WC run on Sc2Ti2Sn2N (I4/mmm, no. 139), (001) surface plane, 7.4 Å slab finished: mean density of states in a window of roughly ±0.2 eV centred on E_F = 0.778 states/eV per atom
DFT (PBEsol) run on CaFeNiAs2 (I-4m2, no. 119), (100) surface plane, 6.0 Å slab (remark: not the ground state) finished: mean density of states in a window of roughly ±0.2 eV centred on E_F = 0.734 states/eV per atom, spin polarization near the Fermi level = -15.04 %, maximum local spin moment = 1.777 μ_B
DFT (r2SCAN) run on Ti4CuGaN2 (P-6m2, no. 187), (11-20) surface plane, 5.9 Å slab finished: mean density of states in a window of roughly ±0.2 eV centred on E_F = 0.657 states/eV per atom
DFT (LDA) run on Cu3Si, (0001) film, about 8 Å thick, with Au for the outermost Cu finished: mean density of states in a window of roughly ±0.2 eV centred on E_F = 0.331 states/eV per atom
hybrid DFT (HSE06) run on Mg2Pd3Sb (P-3m1, no. 164), (11-20) surface plane, 6.8 Å slab finished: mean density of states in a window of roughly ±0.2 eV centred on E_F = 0.415 states/eV per atom
HISS run on SrAg2GaSi (I4mm, no. 107), (100) surface plane, 8.9 Å slab finished: mean density of states in a window of roughly ±0.2 eV centred on E_F = 0.240 states/eV per atom
r2SCAN+rVV10 run on Y2Zn2Al (P4/mbm, no. 127), (100) surface plane, 6.9 Å slab finished: mean density of states in a window of roughly ±0.2 eV centred on E_F = 0.876 states/eV per atom
hybrid DFT (HSE06) run on MgRu2Al3 (P4/mmm, no. 123), (110) surface plane, 8.7 Å slab finished: mean density of states in a window of roughly ±0.2 eV centred on E_F = 0.335 states/eV per atom
DFT (LDA) run on AgAl8 (I4/mmm, no. 139) finished: mean density of states in a window of roughly ±0.2 eV centred on E_F = 0.335 states/eV per atom
r2SCAN+rVV10 run on Pd6CuAs (I4/mmm, no. 139), (100) surface plane, 10.1 Å slab finished: mean density of states in a window of roughly ±0.2 eV centred on E_F = 0.667 states/eV per atom
DFT (LDA) run on Sc5Ru4Au (P4/mmm, no. 123), (110) surface plane, 6.8 Å slab finished: mean density of states in a window of roughly ±0.2 eV centred on E_F = 1.061 states/eV per atom
BLYP run on ZrPd2In, thin (110)-oriented layer, around 7 angstroms thick, outermost indium swapped out for lead (remark: doubtful) finished: mean density of states in a window of roughly ±0.2 eV centred on E_F = 0.618 states/eV per atom
DFT (LDA) run on Ti3Sb (Pm-3m, no. 221) finished: mean density of states in a window of roughly ±0.2 eV centred on E_F = 1.502 states/eV per atom, average v_F = 2.336 10⁵ m/s
HSEsol run on HfNb2B4 (Immm, no. 71) finished: mean density of states in a window of roughly ±0.2 eV centred on E_F = 0.132 states/eV per atom
hybrid DFT (HSE06) run on Sn2HgBi2 (P-1), (001) surface, 5.7 Å film (remark: doubtful) finished: mean density of states in a window of roughly ±0.2 eV centred on E_F = 0.516 states/eV per atom
DFT (PBEsol) run on Mg4IrPtIn2 (P-6m2, no. 187), (11-20) surface plane, 4.6 Å slab (remark: doubtful) finished: mean density of states in a window of roughly ±0.2 eV centred on E_F = 0.442 states/eV per atom
PBEsol+SOC run on DyAu2In (Fm-3m, no. 225), (110) surface plane, 4.9 Å slab (remark: doubtful) finished: mean density of states in a window of roughly ±0.2 eV centred on E_F = 1.854 states/eV per atom
v2-sregTM run on AuIn8Bi2, thin (100)-oriented layer, roughly 8 angstroms thick, using the ordered phase's crystallographic axes (remark: doubtful) finished: mean density of states in a window of roughly ±0.2 eV centred on E_F = 0.612 states/eV per atom
hybrid DFT (HSE06) run on Ni2AuSn4 (R-3m), (10-11) surface, 3.6 Å film (remark: doubtful) finished: mean density of states in a window of roughly ±0.2 eV centred on E_F = 0.523 states/eV per atom
DFT (PBEsol) run on AuAg3 (Cmcm, no. 63), (001) surface plane, 7.1 Å slab (remark: doubtful: the k-mesh, or the interpolation on it, may be too coarse) finished: mean density of states in a window of roughly ±0.2 eV centred on E_F = 0.537 states/eV per atom
DFT (PBEsol) run on CsK2OsO4 (I-4m2), (100) surface, 6.4 Å film finished: mean density of states in a window of roughly ±0.2 eV centred on E_F = 0.639 states/eV per atom, spin polarization near the Fermi level = 98.86 %, maximum local spin moment = 0.398 μ_B
DFT (r2SCAN) run on MnAl4, thin (110)-oriented layer, parent-cubic {210} orientation, thickness of about 9 Å, with replacement of the outermost aluminum by indium finished: mean density of states in a window of roughly ±0.2 eV centred on E_F = 0.476 states/eV per atom, spin polarization near the Fermi level = -19.49 %, maximum local spin moment = 2.820 μ_B
DFT (PBEsol) run on Y2Pd2Cu3 (C2/m, no. 12), (100) surface plane, 4.4 Å slab finished: mean density of states in a window of roughly ±0.2 eV centred on E_F = 0.458 states/eV per atom
DFT (r2SCAN) run on ZrZn3 (P6_3/mmc, no. 194) finished: mean density of states in a window of roughly ±0.2 eV centred on E_F = 0.382 states/eV per atom